Computed values

We ran GGA-PBEsol on a neutral vacancy on the antimony sublattice (V_{Sb}) in orthorhombic La5Si2Sb [Fmmm] (32-atom cell) and found that its DOS within ~0.4 eV of EF is 1.192 states/eV per atom. When the neutral nitrogen self-interstitial (N_{i}) in tetragonal Hf4TiCN4 [I4/m] (30-atom cell) is calculated with r²SCAN+SOC, the DOS within ~0.4 eV of EF is 0.312 states/eV per atom. We ran GGA-PBEsol on cobalt replacing iron (Co_{Fe}) in tetragonal W-Fe-Ni compound WFe2Ni [P4/mmm] (1 in 16) and found that its DOS within ~0.4 eV of EF is 0.868 states/eV per atom, its spin polarisation of the electronic states near the Fermi level is -20.65 %, its cell spin magnetic moment is 11.43 μ_B and its largest local spin magnetic moment μ_spin is 0.978 μ_B. We ran TASK on calcium replacing cobalt (Ca_{Co}) in C15 TiCo2 (1 in 16) and found that its DOS within ~0.4 eV of EF is 1.296 states/eV per atom. When a neutral vacancy on the rhodium sublattice (V_{Rh}) in rhombohedral Nb-Rh compound Nb7Rh [R-3m] (32-atom cell) is calculated with HSEsol, the DOS within ~0.4 eV of EF is 0.775 states/eV per atom. When a neutral sulfur-on-selenium antisite defect (S_{Se}) (site 5 of 7) in trigonal Hf2Ti2SSe7 [P3m1] (36-atom cell) is calculated with BEEF-vdW, the DOS within ~0.4 eV of EF is 0.258 states/eV per atom. When rhombohedral Ca-Cu-Al compound CaCu2Al [R-3m] is calculated with HSE, the DOS within ~0.4 eV of EF is 0.350 states/eV per atom. We ran r²SCAN on a neutral Al vacancy in Zr8Al2C3N3 [P-3m1] (48-atom cell) and found that its DOS within ~0.4 eV of EF is 0.332 states/eV per atom. We ran r²SCAN+D3(BJ) on Sc2GeTe [R-3m] and found that its DOS within ~0.4 eV of EF is 0.168 states/eV per atom. We ran GGA-PBEsol on oxygen replacing nitrogen (O_{N}) (site 1 of 7) in orthorhombic tantalum niobium nitride (Ta3Nb4N7) [Amm2] (14.3% O) and found that its DOS within ~0.4 eV of EF is 0.218 states/eV per atom. We ran HSE06+D3(BJ) on monoclinic zirconium tin titanium telluride (Zr2SnTiTe8) [C2/m] and found that its DOS within ~0.4 eV of EF is 0.247 states/eV per atom. We ran GGA-PBEsol on rhombohedral ordered ScTe0.5Se0.5 [R3m] and found that its DOS within ~0.4 eV of EF is 0.442 states/eV per atom. We ran HSE on indium replacing gallium (In_{Ga}) (site 4 of 6) in monoclinic Ga3AlN3As [Pm] (1 in 12) and found that its DOS within ~0.4 eV of EF is 0.030 states/eV per atom. When Sr substituting for Ba in BaCa3Ir [R-3m] (1 in 7) is calculated with HSE, the DOS within ~0.4 eV of EF is 0.614 states/eV per atom. When cubic Co-Sn compound Co3Sn7 [Im-3m] is calculated with HSE, the DOS within ~0.4 eV of EF is 0.301 states/eV per atom. We ran r²SCAN-L on a neutral vacancy on the tantalum sublattice (V_{Ta}) in tetragonal tantalum aluminum silicide (Ta4AlSi) [P4/mcc] (24-atom cell) and found that its DOS within ~0.4 eV of EF is 0.568 states/eV per atom.